DFT results

Formula & Symmetry & Theory & Result \\
\hline
Tl2Al4Ga3Hf3 & F222, #22 & SevenNet-0 (machine-learned potential) & highest zone-center phonon frequency of the computed cell 294.8 1/cm; energy relative to the composition-weighted average of HfGaAl2 and HfGaTl2 in their I4/mmm forms 48.52 meV per atom \\
Sn2TiS6 & P-31m, #162 & r2SCAN+D3(BJ) & highest zone-center phonon frequency of the computed cell 348.3 1/cm \\
W4CrNb5 & Cm, #8 & MACE-MPA-0 (machine-learned potential) & highest zone-center phonon frequency of the computed cell 250.8 1/cm; energy relative to the composition-weighted average of Cr3W2 and Nb3W2 in their C2/m forms 1.672 meV per atom \\
CuKCsBrCl6 & I-4m2, #119 & MACE-MPA-0 (machine-learned potential) & highest zone-center phonon frequency of the computed cell 346.4 1/cm \\
K3RbCl8F4 & I4/mmm & PET-MAD-S 1.6+D3(BJ) (machine-learned potential) & highest zone-center phonon frequency of the computed cell 479.4 1/cm; energy relative to the composition-weighted average of RbCl2F and KCl2F in their P4/mmm forms 1.338 meV per atom \\
In4AlGaP2Bi4 & C222, #21 & rev-vdW-DF2 & highest zone-center phonon frequency of the computed cell 272.3 1/cm; energy relative to the composition-weighted average of In2GaPBi2 and In2AlPBi2 in their I-4m2 forms 0.972 meV per atom \\
BaSrTi2O6 & Fm-3m & PBEsol & highest zone-center phonon frequency of the computed cell 787.4 1/cm \\
Al2Ga2PtIr3Zr4 & Imm2, #44 & PET-OMAD-S (machine-learned potential) & highest zone-center phonon frequency of the computed cell 358.2 1/cm \\
Tl3SbAs2Te6 & C2/m, #12 & SevenNet-l3i5 (machine-learned potential) & highest zone-center phonon frequency of the computed cell 138.6 1/cm; energy relative to the composition-weighted average of TlAsTe2 and TlSbTe2 in their R-3m forms 6.628 meV per atom \\
PtPd7Mo4 & C2, #5 & SevenNet-0 (machine-learned potential) & highest zone-center phonon frequency of the computed cell 201.5 1/cm; energy relative to the composition-weighted average of MoPt2 and MoPd2 in their Immm forms -18.06 meV per atom \\
Al3InP3Sb & Pm, #6 & GFN1-xTB (tight binding) & highest zone-center phonon frequency of the computed cell 419.1 1/cm \\
KIBr & C2/m, #12 & r2SCAN & highest zone-center phonon frequency of the computed cell 178.4 1/cm \\